formula & space group & system & theory & remark & result \\
\hline
dissociation of adsorbed SiH$_{2}$OH into adsorbed SiH$_{2}$ and OH on Si-terminated hexagonal MoSi$_{2}$(10-11) & - & - & RPBE//rev-vdW-DF2 & the surface itself rearranges & activation barrier from the adsorbed reactant 0.03 eV \\
gas-phase reaction InCl2(acac) → InCl2 + acac & - & acac: acetylacetonato & a collision-limit estimate on CCSD(T)//PBE0-D3(BJ) & not checked against measurements & log10 of an upper bound on the high-pressure rate constant in s⁻¹ (200 °C) -19.6; log10 of an upper bound on the high-pressure rate constant in s⁻¹ (300 °C) -12.5; log10 of an upper bound on the high-pressure rate constant in s⁻¹ (400 °C) -7.6 \\
180-degree domain wall lying in (010) in ferroelectric Pca21 HfO$_{2}$ & - & at -3% biaxial strain transverse to the polar axis, keeping the tetragonal pattern with the polar layers in register & HSE06 on r2SCAN+rVV10 geometries & not checked against measurements & wall energy 490.4 mJ/m²; barrier for the whole wall to move one step (with oxygen staying in its cation tetrahedron) 23.5 mJ/m² \\
the aqueous conversion of [CoF2(OH)(H2O)3] (octahedral, singlet) to [CoF2(OH)(H2O)3] (octahedral, quintet) & - & - & r2SCAN-D4/SMD//B3LYP-D4 with no outer waters & not checked against measurements; a closed shell was kept, though an open one is lower & standard Gibbs energy change at 25 °C -13.8 kJ/mol \\
AlN(10-10) with all Al on-top sites singly occupied by NH$_{2}$ and all N on-top sites by H & - & band of the rock of NH2 bonded to Al (mixed with the Al-N stretch of NH2 bonded to Al; motion of the slab's own bonds; 7 modes per cell) at the reacting site before the step N-H* + HfCl4 → N-HfCl3* + HCl, lateral cell size 0.9 nm² & r2SCAN+rVV10 & - & harmonic wavenumber (intensity-weighted mean) 732 cm-1; harmonic wavenumber with D in place of H 574 cm-1 \\
wurtzite GaN & P63mc & interstitial Ru, net spin 0 μB at charge +2 and 1 μB at charge +1 & HISS & one charge is never the lowest (negative U); such values missed their lab check & vertical emission energy if radiative (electron capture at charge +2) 0.14 eV; vertical photoionization energy (electron release from charge +1) 2.09 eV; vertical emission energy if radiative (hole capture at charge +1) 1.96 eV; vertical photoionization energy (hole release from charge +2) 3.91 eV \\
Si$_{0.25}$Ge$_{0.75}$(001)-(2×1), clean surface & - & reaction GeH4(g) → GeH3* + H* (dissociative adsorption) at the two atoms of one dimer (bare Si and bare Si), 2.51 nm² slab cell & r2SCAN+rVV10 & this method missed its lab check on barriers; one random arrangement of the alloy & activation barrier (from the adsorbed state) 0.32 eV; transition-state energy (relative to the separated reactants) -0.06 eV; reverse barrier 2.29 eV \\
Pt$_{2}$Y & Fd-3m & structure optimized with r2SCAN & r2SCAN with spin–orbit coupling + Boltzmann transport with a constant mean free path & the same calculation in r2SCAN missed its lab check & ordinary weak-field Hall coefficient at 295 K (negative if electron-like) 4.21 ×10⁻¹⁰ m³/C \\